Relaxed structures from a DFT study of the step O-H* + (O)2HfCl2* → (O)3HfCl* + HCl (earlier: HfCl4 binds at O-H and loses Cl as HCl, then the grafted group loses Cl as HCl to another O-H; one surface proton had also moved) on hydroxylated monoclinic HfO2(001), with 7.6 bridging OH per nm²

They can include metastable forms, forms that only their symmetry keeps from distorting, and reference structures, such as a clean host or a free molecule. Many lattices were held, and may come from another functional. Learned potentials proposed many of the starting structures, and made any amorphous part.

A slab (1 Cl, 13 H, 33 Hf and 72 O atoms), relaxed in r2SCAN+rVV10 with the first 36 atoms held:
119
Lattice="10.179 0 0 0 10.3684 0 0 0 24" pbc="T T F"
H 3.292 1.962 4.75
H 8.381 1.962 4.751
H 3.289 7.146 4.75
H 8.379 7.145 4.75
O 3.831 1.323 5.223
O 8.92 1.324 5.223
O 3.829 6.508 5.222
O 8.919 6.507 5.222
H 0.565 0.193 5.391
H 5.654 0.192 5.391
H 0.564 5.377 5.39
H 5.653 5.374 5.393
O 4.339 3.886 5.525
O 9.429 3.885 5.525
O 4.34 9.07 5.524
O 9.429 9.07 5.524
O 1.188 0.791 5.85
O 6.277 0.791 5.849
O 1.187 5.975 5.849
O 6.276 5.973 5.85
Hf 2.993 4.966 6.441
Hf 8.083 4.966 6.441
Hf 2.994 10.15 6.441
Hf 8.083 10.15 6.441
Hf 5.069 2.406 6.675
Hf 10.158 2.406 6.674
Hf 5.069 7.59 6.674
Hf 10.158 7.59 6.674
O 1.733 3.438 6.968
O 6.823 3.437 6.968
O 1.733 8.621 6.968
O 6.823 8.621 6.968
O 3.591 1.225 7.779
O 8.681 1.225 7.779
O 3.592 6.409 7.778
O 8.681 6.409 7.778
O 4.036 3.886 8.05
O 9.12 3.879 8.054
O 4.026 9.065 8.08
O 9.129 9.074 8.057
O 0.814 1.647 8.581
O 5.91 1.626 8.564
O 0.812 6.834 8.577
O 5.915 6.82 8.552
Hf 2.468 2.771 8.939
Hf 7.55 2.766 8.945
Hf 7.549 7.962 8.936
Hf 2.449 7.966 8.965
Hf 4.695 0.22 9.41
Hf 9.809 0.212 9.411
Hf 4.693 5.42 9.389
Hf 9.79 5.39 9.387
O 1.296 4.248 9.68
O 6.371 4.252 9.684
O 6.364 9.419 9.714
O 1.33 9.473 9.708
O 3.124 6.526 10.346
O 8.223 6.513 10.323
O 3.129 1.337 10.363
O 8.234 1.326 10.358
O 8.697 3.837 10.617
O 3.623 3.859 10.596
O 8.699 9.028 10.599
O 3.627 9.058 10.712
O 5.493 0.955 11.22
O 0.362 6.066 11.239
O 5.469 6.151 11.223
O 0.373 0.893 11.304
Hf 2.06 4.955 11.545
Hf 7.127 4.957 11.542
Hf 2.081 10.148 11.644
Hf 7.142 10.136 11.567
Hf 4.283 2.408 11.979
Hf 9.349 2.373 12.019
Hf 9.352 7.549 11.955
Hf 4.291 7.58 12.068
O 0.884 8.642 12.281
O 0.832 3.517 12.375
O 5.931 3.555 12.386
O 5.92 8.766 12.443
O 7.792 6.443 12.88
O 2.698 6.45 12.903
O 7.8 1.245 12.959
O 2.745 1.335 12.961
O 8.319 9.073 13.147
O 8.245 3.926 13.174
O 3.158 3.966 13.155
O 3.139 9.142 13.415
O 5.113 1.681 13.826
O 5.054 6.805 13.908
O 10.085 6.855 13.891
O 10.067 1.751 13.994
Hf 1.632 2.771 14.206
Hf 1.559 7.947 14.211
Hf 6.79 2.79 14.251
Hf 6.755 7.949 14.301
Hf 8.964 0.046 14.535
Hf 3.717 5.432 14.538
Hf 8.809 5.402 14.515
Hf 3.953 0.346 14.706
O 0.528 9.501 15.004
O 5.537 4.344 15.066
O 0.47 4.387 15.074
O 5.341 9.238 15.205
H 1.459 0.381 15.388
O 7.471 6.463 15.434
O 2.148 1.11 15.464
H 6.147 4.937 15.55
O 2.512 6.697 15.466
O 7.557 1.315 15.565
O 2.909 3.733 15.654
O 7.997 3.84 15.715
H 1.045 4.868 15.69
O 7.827 9.16 15.67
H 8.528 3.215 16.215
H 3.416 3.187 16.269
O 4.763 1.043 16.387
Hf 6.403 10.363 16.579
Cl 6.743 9.965 18.879

A slab (1 Cl, 13 H, 33 Hf and 72 O atoms), relaxed in rev-vdW-DF2 with the first 36 atoms held:
119
Lattice="10.179 0 0 0 10.3684 0 0 0 24" pbc="T T F"
H 3.292 1.962 4.75
H 8.381 1.962 4.751
H 3.289 7.146 4.75
H 8.379 7.145 4.75
O 3.831 1.323 5.223
O 8.92 1.324 5.223
O 3.829 6.508 5.222
O 8.919 6.507 5.222
H 0.565 0.193 5.391
H 5.654 0.192 5.391
H 0.564 5.377 5.39
H 5.653 5.374 5.393
O 4.339 3.886 5.525
O 9.429 3.885 5.525
O 4.34 9.07 5.524
O 9.429 9.07 5.524
O 1.188 0.791 5.85
O 6.277 0.791 5.849
O 1.187 5.975 5.849
O 6.276 5.973 5.85
Hf 2.993 4.966 6.441
Hf 8.083 4.966 6.441
Hf 2.994 10.15 6.441
Hf 8.083 10.15 6.441
Hf 5.069 2.406 6.675
Hf 10.158 2.406 6.674
Hf 5.069 7.59 6.674
Hf 10.158 7.59 6.674
O 1.733 3.438 6.968
O 6.823 3.437 6.968
O 1.733 8.621 6.968
O 6.823 8.621 6.968
O 3.591 1.225 7.779
O 8.681 1.225 7.779
O 3.592 6.409 7.778
O 8.681 6.409 7.778
O 4.042 3.886 8.065
O 9.126 3.879 8.07
O 4.033 9.065 8.093
O 9.136 9.074 8.073
O 0.82 1.64 8.593
O 5.915 1.62 8.577
O 0.818 6.827 8.588
O 5.919 6.815 8.565
Hf 2.471 2.772 8.959
Hf 7.553 2.767 8.966
Hf 2.452 7.967 8.984
Hf 7.552 7.964 8.956
Hf 4.697 0.222 9.432
Hf 9.81 0.215 9.434
Hf 4.694 5.423 9.411
Hf 9.79 5.393 9.41
O 1.294 4.24 9.716
O 6.37 4.245 9.718
O 6.364 9.412 9.749
O 1.328 9.464 9.743
O 3.126 1.338 10.392
O 8.231 1.327 10.386
O 3.122 6.527 10.375
O 8.22 6.514 10.352
O 3.632 3.858 10.633
O 8.706 9.029 10.638
O 8.705 3.837 10.657
O 3.636 9.058 10.747
O 0.381 0.903 11.335
O 5.499 0.962 11.253
O 0.37 6.075 11.271
O 5.475 6.158 11.256
Hf 2.065 4.952 11.59
Hf 7.131 4.955 11.587
Hf 7.146 10.135 11.613
Hf 2.088 10.147 11.689
Hf 4.285 2.406 12.026
Hf 9.355 7.547 12.002
Hf 9.352 2.371 12.066
Hf 4.292 7.579 12.115
O 0.882 8.654 12.345
O 0.83 3.529 12.438
O 5.931 3.561 12.447
O 5.919 8.776 12.506
O 7.792 6.443 12.935
O 7.799 1.245 13.014
O 2.744 1.333 13.015
O 2.696 6.449 12.96
O 8.252 3.926 13.236
O 3.167 3.964 13.214
O 8.325 9.073 13.209
O 3.151 9.14 13.471
O 5.12 1.672 13.886
O 10.095 6.851 13.948
O 5.062 6.799 13.962
O 10.074 1.745 14.052
Hf 1.639 2.77 14.276
Hf 6.796 2.791 14.322
Hf 1.569 7.95 14.282
Hf 6.758 7.949 14.368
Hf 8.969 0.042 14.606
Hf 3.725 5.428 14.607
Hf 8.82 5.398 14.585
Hf 3.96 0.342 14.783
O 5.553 4.351 15.146
O 0.535 9.497 15.102
O 0.486 4.388 15.162
O 5.336 9.223 15.301
H 1.455 0.363 15.476
O 2.151 1.106 15.542
O 7.467 6.452 15.508
O 2.524 6.703 15.546
O 7.567 1.31 15.643
H 6.172 4.962 15.622
O 2.929 3.724 15.732
O 8.017 3.832 15.796
H 1.064 4.866 15.795
O 7.835 9.15 15.753
H 8.548 3.2 16.306
H 3.443 3.171 16.352
O 4.772 1.053 16.471
Hf 6.41 10.357 16.674
Cl 6.753 9.965 18.983

A slab (1 Cl, 13 H, 33 Hf and 72 O atoms), relaxed in PBEsol with the first 36 atoms held:
119
Lattice="10.179 0 0 0 10.3684 0 0 0 24" pbc="T T F"
H 3.292 1.962 4.75
H 8.381 1.962 4.751
H 3.289 7.146 4.75
H 8.379 7.145 4.75
O 3.831 1.323 5.223
O 8.92 1.324 5.223
O 3.829 6.508 5.222
O 8.919 6.507 5.222
H 0.565 0.193 5.391
H 5.654 0.192 5.391
H 0.564 5.377 5.39
H 5.653 5.374 5.393
O 4.339 3.886 5.525
O 9.429 3.885 5.525
O 4.34 9.07 5.524
O 9.429 9.07 5.524
O 1.188 0.791 5.85
O 6.277 0.791 5.849
O 1.187 5.975 5.849
O 6.276 5.973 5.85
Hf 2.993 4.966 6.441
Hf 8.083 4.966 6.441
Hf 2.994 10.15 6.441
Hf 8.083 10.15 6.441
Hf 5.069 2.406 6.675
Hf 10.158 2.406 6.674
Hf 5.069 7.59 6.674
Hf 10.158 7.59 6.674
O 1.733 3.438 6.968
O 6.823 3.437 6.968
O 1.733 8.621 6.968
O 6.823 8.621 6.968
O 3.591 1.225 7.779
O 8.681 1.225 7.779
O 3.592 6.409 7.778
O 8.681 6.409 7.778
O 4.033 3.89 8.046
O 9.118 3.883 8.051
O 4.023 9.07 8.076
O 9.127 9.079 8.055
O 5.903 1.638 8.569
O 0.807 1.656 8.584
O 0.805 6.845 8.581
O 5.907 6.832 8.556
Hf 2.465 2.781 8.937
Hf 7.548 2.776 8.944
Hf 7.545 7.973 8.934
Hf 2.446 7.978 8.965
Hf 4.686 0.229 9.409
Hf 9.799 0.221 9.411
Hf 4.683 5.428 9.387
Hf 9.78 5.399 9.385
O 1.288 4.258 9.671
O 6.364 4.262 9.674
O 6.356 9.428 9.708
O 1.319 9.479 9.707
O 3.113 6.529 10.346
O 8.21 6.516 10.321
O 3.117 1.339 10.362
O 8.221 1.327 10.358
O 8.685 3.833 10.609
O 3.61 3.857 10.587
O 8.684 9.027 10.594
O 3.611 9.055 10.703
O 5.473 0.945 11.228
O 0.341 6.058 11.246
O 5.451 6.141 11.228
O 0.355 0.884 11.308
Hf 2.044 4.948 11.539
Hf 7.116 4.952 11.534
Hf 2.067 10.142 11.644
Hf 7.128 10.131 11.564
Hf 4.262 2.404 11.973
Hf 9.329 2.366 12.017
Hf 9.328 7.545 11.953
Hf 4.266 7.571 12.062
O 0.866 8.632 12.275
O 0.819 3.501 12.358
O 5.922 3.542 12.368
O 5.903 8.754 12.431
O 2.671 6.45 12.899
O 7.769 6.444 12.876
O 7.778 1.242 12.962
O 2.728 1.335 12.956
O 3.137 3.969 13.142
O 8.294 9.076 13.142
O 8.226 3.932 13.163
O 3.112 9.145 13.408
O 5.082 1.706 13.836
O 5.013 6.826 13.913
O 10.048 6.875 13.9
O 10.035 1.764 13.998
Hf 1.607 2.772 14.204
Hf 6.763 2.811 14.247
Hf 1.533 7.953 14.205
Hf 6.724 7.958 14.292
Hf 8.925 0.057 14.529
Hf 3.689 5.43 14.527
Hf 8.781 5.404 14.507
Hf 3.919 0.361 14.701
O 5.536 4.388 15.036
O 0.506 9.523 14.997
O 0.457 4.407 15.053
O 5.312 9.251 15.193
H 1.406 0.346 15.344
O 2.109 1.101 15.443
H 6.171 5.052 15.436
O 7.403 6.439 15.419
O 2.452 6.67 15.457
O 7.53 1.325 15.565
O 2.902 3.726 15.634
H 1.064 4.957 15.601
O 7.987 3.842 15.703
O 7.796 9.16 15.664
H 8.519 3.189 16.187
H 3.401 3.17 16.265
O 4.722 1.045 16.39
Hf 6.368 0.003 16.569
Cl 6.692 9.958 18.863
